Computed values

formula, symmetry, case, functional, remark, result
monoclinic HfO2, P21/c, "Ba on Hf's site next to Zr on Hf's site, charge -1, spin 1/2, about C1 symmetry, nucleus: O with 3 Hf at 2.05 to 2.12 Å, 2.66 Å from the atom with the most spin", DD-PBE0 on HSE06 geometries, this charge is never the stable one, isotropic part of the ¹⁷O hyperfine tensor -5.85 MHz; electron–nuclear dipolar coupling constant T for ¹⁷O (A∥ = A_iso + 2T) -4.11 MHz; C_Q(¹⁷O) -0.68 MHz; spin density integrated over the atom's Voronoi cell 0.023 electrons
sapphire (alumina), -, "La_Al–Zr_Al pair, charge -1, spin 1, about C1 symmetry, nucleus: O with 2 Al at 1.73 to 1.82 Å, 1 Zr at 2.09 Å and 1 La at 2.40 Å, 2.09 Å from the atom with the most spin", r2SCAN on HSE06 geometries, in a test radical the isotropic part was over 25% off the all-electron value, isotropic part of the ¹⁷O hyperfine tensor -0.59 MHz; electron–nuclear dipolar coupling constant T for ¹⁷O (A∥ = A_iso + 2T) 1.47 MHz
β-gallium oxide, -, "point defect Bi_Ga, charge +1, spin 1/2, on the Ga site with 6 O at a mean 2.00 Å, about Cs symmetry, nucleus: O with 2 Ga at 1.86 to 1.97 Å and 1 Bi at 2.14 Å, 2.14 Å from the atom with the most spin, mean of 2 alike", HSE06, -, isotropic part of the ¹⁷O hyperfine tensor -67.0 MHz; electron–nuclear dipolar coupling constant T for ¹⁷O (A∥ = A_iso + 2T) -27.1 MHz; C_Q(¹⁷O) 5.44 MHz; electric field gradient asymmetry parameter 0.18; spin density integrated over the atom's Voronoi cell 0.156 electrons; s-projected spin magnetization within the atom's PAW sphere 0.009 electrons
monoclinic zirconia, -, "F_O–Nb_Zr pair, charge 0, spin 1, on the O site with 3 Zr at a mean 2.09 Å, about C1 symmetry, nucleus: O with 2 Zr at 2.04 to 2.07 Å and 1 Nb at 2.13 Å, 2.13 Å from the atom with the most spin", r2SCAN on HSE06 geometries, in a test radical the isotropic part was over 25% off the all-electron value, isotropic part of the ¹⁷O hyperfine tensor -0.83 MHz; electron–nuclear dipolar coupling constant T for ¹⁷O (A∥ = A_iso + 2T) -0.87 MHz
ordered Hf0.5Zr0.5O2, "Pc, no. 7", "F_O–N_O pair, polar orthorhombic phase, Hf and Zr in alternate (001) planes, charge -1, spin 1/2, on the O site with 1 Hf and 2 Zr at a mean 2.11 Å and the O site with 2 Hf and 2 Zr at a mean 2.19 Å, about C1 symmetry, nucleus: O with 2 Hf at 2.13 to 2.18 Å and 2 Zr at 2.14 to 2.18 Å, 2.18 Å from the atom with the most spin", HSE06, -, isotropic part of the ¹⁷O hyperfine tensor -2.08 MHz; electron–nuclear dipolar coupling constant T for ¹⁷O (A∥ = A_iso + 2T) -6.57 MHz; C_Q(¹⁷O) -0.79 MHz; electric field gradient asymmetry parameter 0.68; spin density integrated over the atom's Voronoi cell 0.080 electrons; p contribution to the site's PAW-sphere spin magnetisation 0.019 electrons
MgO (magnesium oxide), -, "B_Mg–Ti_Mg pair, charge 0, spin 3/2, about C1 symmetry, nucleus: O with 5 Mg at 1.96 to 2.05 Å, 4.81 Å from the atom with the most spin", PBEsol on HSE06 geometries, a state with opposed spins is lower; the ground state is unsure, isotropic part of the ¹⁷O hyperfine tensor -16.3 MHz; electron–nuclear dipolar coupling constant T for ¹⁷O (A∥ = A_iso + 2T) -1.47 MHz; C_Q(¹⁷O) 1.27 MHz; spin density integrated over the atom's Voronoi cell 0.041 electrons